According to transition-state theory on HSE06-D3(BJ)//r2SCAN+rVV10, Ge2H6 adsorbed on amorphous Si3N4 with 4.3×10¹⁴ cm⁻² NH2 and 4.3×10¹⁴ cm⁻² NH (1.16 nm² cell) (remark: not checked against measurements; one patch of a glass that a learned potential made; the slab has a lower form) has an Arrhenius E_des for intact molecular desorption at 250 °C of 0.55 eV, a log10[k_des,mol (s⁻¹)] at 150 °C of 9.5, a log10[k_des,mol (s⁻¹)] at 250 °C of 10.7, a log10[k_des,mol (s⁻¹)] at 350 °C of 11.6 and a log10[k_des,mol (s⁻¹)] at 450 °C of 12.1.

At the transition-state theory on ωB97M-V//r2SCAN+rVV10 level, butanethiol adsorbed on HfO2 (amorphous, bare surface) (1.19 nm² cell) (remark: not checked against measurements; one patch of a glass that a learned potential made) shows an Arrhenius E_des for intact molecular desorption at 250 °C of 1.58 eV, a log10[k_des,mol (s⁻¹)] at 150 °C of -0.5, a log10[k_des,mol (s⁻¹)] at 250 °C of 3.1, a log10[k_des,mol (s⁻¹)] at 350 °C of 5.5 and a log10[k_des,mol (s⁻¹)] at 450 °C of 7.2.

At the transition-state theory on optB88-vdW//r2SCAN+rVV10 level, bis(ethylcyclopentadienyl)ruthenium adsorbed on a full inhibitor layer of (dimethylamino)trimethylsilane (bound by SiMe3(NMe2) + H* → SiC3H9* + C2H7N; 0.7 per nm²) on SiOCH model surface of methylated a-SiO2 (2.8 Si-CH3/nm², 1.4 OH/nm²) (1.45 nm² cell) (remark: not checked against measurements; one patch of a glass that a learned potential made; the slab may have a lower form; with estimated vibrations) shows an Arrhenius E_des for intact molecular desorption at 250 °C of 0.87 eV, a log10[k_des,mol (s⁻¹)] at 150 °C of 7.9, a log10[k_des,mol (s⁻¹)] at 250 °C of 9.9 and a log10[k_des,mol (s⁻¹)] at 350 °C of 11.2.

According to transition-state theory on rev-vdW-DF2//r2SCAN+rVV10, pentakis(dimethylamido)tantalum adsorbed on a full inhibitor layer of acetylacetone (enol) (bound by Hacac → C5H7O2* + ½ H2; 2.5 per nm²), less one molecule per cell, on clean (0001) facet of Ru (1.57 nm² cell) (remark: not checked against measurements; with estimated vibrations) has an Arrhenius E_des for intact molecular desorption at 250 °C of 0.82 eV, a log10[k_des,mol (s⁻¹)] at 150 °C of 9.8, a log10[k_des,mol (s⁻¹)] at 250 °C of 11.7 and a log10[k_des,mol (s⁻¹)] at 350 °C of 13.0.